First-principles data

Calculations on an O atom (bonded to 1 In, 1 Ga and 2 Zn; 2.87 Å from the defect) at an O vacancy holding two H (charge +2; as one H on metal and a hydroxyl; the missing O was bonded to 3 In and 1 Zn; nearest metals In at 2.1 Å, In at 2.1 Å, In at 2.6 Å, Zn at 2.7 Å and Ga at 3.2 Å) in amorphous phase of InGaZnO4 (3 K/ps quench) with r2SCAN meta-GGA (remark: such values missed their lab check; a learned potential made the glass) yield a quadrupole coupling C_Q of ¹⁷O of 2.92 MHz and a field-gradient asymmetry η of 0.71.
With RPBE on rescaled r2SCAN geometries, we obtain for an additional O atom in a-TaC (mean of the supercells, without zero-point correction) (remark: not checked against measurements; for H in metallic glasses such barriers are mostly above the measured ones; a learned potential made the glass) an activation energy of permeation (per atom, from triplet O2 gas) of -0.03 eV.
Calculations on the aqueous cleavage of the Ge-Si bond of GeH-Si at a corner of a ten-atom cage cut from silicon and capped with H, as on a (111) face, with Si elsewhere (a cluster model of SiGe) by HF (3 additional explicit water molecules, 1 M etchant, direct pathway without adduct formation) with ωB97M-V/SMD//B3LYP-D4 (remark: this method missed its lab check; the change with temperature is unreliable; ωB97M-V's barriers for Ge and SiGe are far above those from measured etch rates) yield a Gibbs energy barrier at 80 °C (largest rise from the reactants or any minimum reached first) of 193.0 kJ/mol and a log10 of the Eyring rate per bond in s⁻¹ (80 °C, 1 mol/L of etchant) of -15.7.
With r2SCAN+rVV10, we obtain for tetragonal P42/nmc ZrO2 with Al substituting 6.25% of the cation sites and charge-compensating vacancies on 1.56% of the O sites (epitaxial constraint: polar phase (001), biaxial strain 0%, orientation of lowest energy for this phase, 1 SQS, Zr30Al2O63) a density of 5.875 g/cm³ and an effective polar phonon frequency of 221 cm-1.
Calculations on W at an interstitial site in Si-I (under the most favourable growth conditions for the dopant, Δμ_W = -0.93 eV relative to the elemental phase) with r2SCAN with HSE06 band edges (remark: a lower state may be missing; not checked against measurements) yield a formation energy with Fermi level at valence band top (charge +2) of 3.79 eV, a formation energy with Fermi level at valence band top (charge +1) of 3.82 eV, a formation energy with Fermi level at valence band top (charge 0) of 4.24 eV, a formation energy with Fermi level at valence band top (charge -1) of 5.43 eV and a formation energy with Fermi level in mid gap of 4.24 eV.
With LC-ωPBE-D3(BJ)/SMD//B3LYP-D4, we obtain for the aqueous cleavage of the Si-O bond of Si(OH)3-OH by two HF (3 additional explicit water molecules, 1 M preassociated etchant, alternative associative pathway, not the lowest path found) (remark: this method missed its lab check) a Gibbs energy barrier at 25 °C (largest rise from the reactants or any minimum reached first) of 63.1 kJ/mol.
Calculations on an orthorhombic (Pca2_1) Hf0.5Zr0.5O2(001) ferroelectric capacitor with Ti-terminated TiN(111) electrodes at zero bias (8 cation planes thick, ordered alloy, rock-salt TiN strained to fit the film, abrupt single-domain model, polarization counted from cubic fluorite, with Ti in place of all the outermost cations at its top interface, polarized toward the top interface, planes counted from the interface that the polarization points away from) with r2SCAN+rVV10 (remark: not checked against measurements; the film became distorted at an interface) yield a mean cation Bader charge in cation plane 7 of 2.62 e and a mean cation Bader charge in cation plane 8 of 1.56 e.
Calculations on a surface O atom (bonded to 4 Mg, and to Si of the adsorbate; 0.5 Å above the adsorbate-free surface's top heavy atom) beside intact adsorbed SiH2Cl2 on pristine MgO (100) facet (adsorbate coverage of 0.71 per nm²) with PBEsol ΔSCF on r2SCAN+rVV10 geometries (remark: its lab check passed, but had no case like this; a bond of the surface opens) yield a core-level O 1s binding energy (from the vacuum level of the adsorbate-free surface, calibrated to one measured line) of 535.90 eV and a core-level O 1s binding-energy shift (relative to the substrate's own line) of 1.86 eV.